DFT results

Compound	Space group	System	Functional	Remark	Result
a 5-atom Co cluster on TiN(111), with a full layer of O in the places of the next N	-	lowest form found, unreacted with the surface	r²SCAN+rVV10	this method missed its lab check; rests on an intact structure that is metastable against reacting with the surface; an idealized termination	fragmentation energy into adsorbed clusters of 3 and 2 atoms 1.44 eV
bare Al(111)	-	F atom (in F5W; bonded to W, and to Al of the surface; one of 2 alike) of reacted WF6 (split into F5W (on Al) and F (on Al)), coverage 0.91 per nm²	RPBE ΔSCF on r²SCAN+rVV10 geometries	not checked against measurements; other products may be lower	F 1s BE shift (after adding the work function of the surface without adsorbates, reference: F attached to W in WF6 vapor) -4.47 eV
gaseous MoCl4O in the saturated vapor over solid Mo2O2Cl8	-	molecular crystal, space group P-1, 1 formula unit per primitive cell	PBE0-D4//rev-vdW-DF2	the same calculation in rev-vdW-DF2 missed its lab check on differences between like compounds; melting and decomposition are ignored	mole fraction at the temperature giving a vapor pressure of 1 Torr 1
shorted ferroelectric capacitor with P4mm BaTiO3(001) meeting the terminal Co plane of CoAl(001) at both interfaces	-	16 cation planes thick, ending in TiO2 below and BaO above, CsCl-type CoAl strained to fit the film, abrupt single-domain model, polarized away from the top interface, at the interface that the polarization points away from	r²SCAN+rVV10	not checked against measurements	areal density of O(film)–Co(electrode) contacts 6.4 per nm²; minimum O(film)–Co(electrode) interatomic distance d_min 1.92 Å; average O(film)–Co(electrode) contact distance 1.92 Å; areal density of Ba(film)–Co(electrode) contacts 31.8 per nm²; minimum Ba(film)–Co(electrode) interatomic distance d_min 2.45 Å; average Ba(film)–Co(electrode) contact distance 3.33 Å
beta-Si3N4	P63/m	Sn_Si defect	HSE	a further charge may be stable	most positive thermodynamically stable charge state 0.00 e; lowest stable net charge -2 e
the aqueous cleavage of the Ge-Si bond of Ge(OSiH3)(SiH3)2-SiH3 (a cluster model of SiGe under its native oxide) by OH⁻	-	3 further explicit waters, etchant at 1 mol/L, associative path	LC-ωPBE-D3(BJ)/SMD//B3LYP-D4	this method missed its lab check	Gibbs energy change ΔG for forming the prereaction complex from the separated reactants at 25 °C 34.2 kJ mol⁻¹; G(first intermediate, adduct) − G(separated reactants) at 25 °C 21.9 kJ mol⁻¹; relative Gibbs energy ΔG of INT2 (bond cleaved, incoming group bound to the central atom, 25 °C, separated reactants as zero) 102.5 kJ mol⁻¹; Gibbs free energy of TS3 (H transfer) relative to the separated reactants at 25 °C 102.6 kJ mol⁻¹; G(product complex) − G(separated reactants) at 25 °C -0.4 kJ mol⁻¹
reaction Ni(dmap)* → Ni(CH3N(CH3)CHCH(CH3)O)* + H* on Ni/Si-terminated NiSi(111)	-	dmap: 1-dimethylamino-2-propoxide	rev-vdW-DF2	this method missed its lab check	activation energy from the adsorbed reactant 1.56 eV
single H trapped at an O vacancy in amorphous In–Zn–O with an In:Zn cation ratio of 5:1	-	-	HSE06 (relaxed in HSE06)	a learned potential made the glass; not checked against measurements	standard deviation over sites of the reaction energy per H for filling the vacancy from H2 gas, charge state +2 empty and +1 filled, Fermi level at the CBM 0.51 eV; standard deviation over sites of the reaction energy per H for filling the vacancy from H2 gas, charge state 0 empty and +1 filled, Fermi level at the CBM 0.60 eV
polar Pca2₁ phase of ZrO2 with 6.25 cat.% Y and 6.25 cat.% Nb	-	stress-free, one quasi-random Zr28Y2Nb2O64 cell, uniform polarization reversal with the polar and spacer layers swapping roles	LDA	not checked against measurements	ΔEsw (switching barrier) 32.6 meV per formula unit; ΔE(reversed − initial), same dopant site occupancy -1.3 meV per formula unit; Psp (half the switching charge along c) 56.2 μC/cm²
a-SiCN:H with 39 at.% H (modeled as Si36N22C28H54)	-	reaction Si-C + HF → Si-F + H-C of one molecule with one Si-C bond, at one 1.91 Å bond picked as typical, with the attacked Si bonded to 1 N and 3 C, and the leaving C to 4 Si at angles of 99°, 102° and 108° to the bond, with the molecule beside it, before it reacts	r²SCAN+rVV10	the glass is a bond-switching model	atoms-in-molecules (AIM) charge on the Si undergoing attack 2.84 e; Bader charge on the leaving C atom -2.73 e; net Bader charge on the reacting molecule's F -0.80 e; net atomic charge of the transferred H from Bader analysis 0.71 e
otherwise H-passivated Si(001)-2×1 surface	-	reaction SiCl2(g) → SiCl2* (addition to dangling bonds; the Si atom bridges the two sites) at the two atoms of one dimer (bare Si and bare Si), 2.36 nm² cell	r²SCAN+rVV10	-	bond length r(Si–Si) in the reaction product (shorter of two bonds created) 2.31 Å; newly formed Si–Si bond length in the product (longer of two) 2.31 Å
HfSiO4	I41/amd	vacancy of Si, charge -3, spin 1/2, about Cs symmetry, nucleus: Hf with 8 O at 2.05 to 2.26 Å, 2.05 Å from the atom with the most spin	r²SCAN on HSE06 geometries	this charge is never the stable one; the isotropic part lacks core polarization	¹⁷⁷Hf isotropic hyperfine parameter a_iso -8.94 MHz; b(¹⁷⁷Hf) in A∥ = a + 2b 2.46 MHz
amorphous oxide with a metal composition of In:Ga:Zn = 1:1:4	-	O atom (bonded to 1 In and 3 Zn; 3.38 Å from the defect) at interstitial H (charge -1; as a hydroxyl; nearest metals Zn at 2.2 Å, Zn at 2.4 Å, Zn at 2.4 Å, Ga at 2.6 Å and In at 2.9 Å)	r²SCAN	not checked against measurements; a learned potential made the glass; it may ionize in a larger cell; metals trap two of the electrons, and in HSE06 such forms are almost never as stable as charge +1; without the cell's charged background, about 0.2 eV higher per unit of positive charge; with the core hole its sign may differ	initial-state contribution to the O 1s binding energy shift from the average over O atoms in the defect-free film -0.12 eV; O 1s BE shift (initial state only, same atom, defective minus pristine) 0.17 eV
cubic diamond (C)	-	F_C defect, net spin 1 μB at charge 0 and 2 μB at charge -1	r²SCAN	may be a broken-symmetry spin state; such values missed their lab check	relaxation energy in charge state 0, from the equilibrium geometry of charge state -1 0.07 eV; SHR in charge state 0, from the geometry of charge state -1 1.1; effective vibrational quantum ħΩ at charge 0 along the generalized coordinate Q between charge states 0 and -1 65 meV; relaxation energy in charge state -1, from the equilibrium geometry of charge state 0 0.07 eV; SHR in charge state -1, from the geometry of charge state 0 1.0; effective vibrational quantum ħΩ at charge -1 along the generalized coordinate Q between charge states 0 and -1 64 meV
ZrO2:La,Ti (P21/c monoclinic), La on 6.25% and Ti on 3.12% of cation sites, compensating vacancies on 1.56% of O sites	-	stress-free, one quasi-random Zr29La2TiO63 cell	r²SCAN+rVV10	not checked against measurements	average ion-clamped dielectric constant ε∞ 4.88
amorphous In-Ga-Zn oxide (In:Ga:Zn = 3:1:2)	-	In atom (bonded to 6 O; 3.87 Å from the defect) at an O vacancy (charge 0; the missing O was bonded to 3 In; nearest metals In at 1.8 Å, In at 1.8 Å, In at 2.1 Å, Ga at 3.6 Å and Zn at 3.7 Å)	r²SCAN	such values missed their lab check, which had only other elements; a learned potential made the glass; the sign means little, as η is near 1	¹¹⁵In NQCC (C_Q) -172 MHz; η (EFG) 0.90